Simulation summary

Within r2SCAN, Ga2Pt2ZrCa [P-3m1] is found to have a mean atoms-in-molecules (AIM) basin volume for Ca of 14.0 Å3, a mean atoms-in-molecules (AIM) basin volume for Zr of 13.3 Å3, a mean atoms-in-molecules (AIM) basin volume for Pt of 27.6 Å3 and a mean atoms-in-molecules (AIM) basin volume for Ga of 17.2 Å3.
PuCdRbTe3 [Cmcm] was studied in r2SCAN+rVV10, where its mean atoms-in-molecules (AIM) basin volume for Rb equals 29.6 Å3, its mean atoms-in-molecules (AIM) basin volume for Cd equals 22.4 Å3, its mean atoms-in-molecules (AIM) basin volume for Pu equals 23.2 Å3 and its mean atoms-in-molecules (AIM) basin volume for Te equals 47.0 Å3.
BiNaGeCl6 [P42nm] was studied in r2SCAN+rVV10, where its mean atoms-in-molecules (AIM) basin volume for Na equals 9.0 Å3, its mean atoms-in-molecules (AIM) basin volume for Bi equals 20.5 Å3, its mean atoms-in-molecules (AIM) basin volume for Ge equals 16.4 Å3 and its mean atoms-in-molecules (AIM) basin volume for Cl equals 33.5 Å3.
NaAu(IO3)4 [P21/c] was studied in r2SCAN, where its mean atoms-in-molecules (AIM) basin volume for Na equals 8.5 Å3, its mean atoms-in-molecules (AIM) basin volume for Au equals 18.1 Å3, its mean atoms-in-molecules (AIM) basin volume for I equals 16.6 Å3 and its mean atoms-in-molecules (AIM) basin volume for O equals 15.1 Å3.
Within r2SCAN+rVV10, CsHI [Immm] is found to have a mean atoms-in-molecules (AIM) basin volume for Cs of 41.7 Å3, a mean atoms-in-molecules (AIM) basin volume for H of 9.9 Å3 and a mean atoms-in-molecules (AIM) basin volume for I of 62.9 Å3.
Within r2SCAN, LiSrAl3N4 [P-1] is found to have a mean atoms-in-molecules (AIM) basin volume for Li of 3.0 Å3, a mean atoms-in-molecules (AIM) basin volume for Sr of 15.7 Å3, a mean atoms-in-molecules (AIM) basin volume for Al of 3.9 Å3 and a mean atoms-in-molecules (AIM) basin volume for N of 18.2 Å3.
NiMn2Fe3P6O24 [P1] was studied in r2SCAN+U, where its mean atoms-in-molecules (AIM) basin volume for Ni equals 8.0 Å3, its mean atoms-in-molecules (AIM) basin volume for Mn equals 9.2 Å3, its mean atoms-in-molecules (AIM) basin volume for Fe equals 7.6 Å3, its mean atoms-in-molecules (AIM) basin volume for P equals 2.8 Å3 and its mean atoms-in-molecules (AIM) basin volume for O equals 14.9 Å3.
In3Cu7La2 [P2/m] was studied in r2SCAN, where its mean atoms-in-molecules (AIM) basin volume for La equals 22.6 Å3, its mean atoms-in-molecules (AIM) basin volume for Cu equals 15.6 Å3 and its mean atoms-in-molecules (AIM) basin volume for In equals 21.9 Å3.